Calculated properties

Within LAK, Be22Al3Si24P47 in P2 is found to have a net magnetic moment μ of 0.00 μB per atom.
Zr5TaN6 in C2/m was studied in DFT (r2SCAN), where its G equals 155 GPa and its Young's modulus (Y) equals 392 GPa.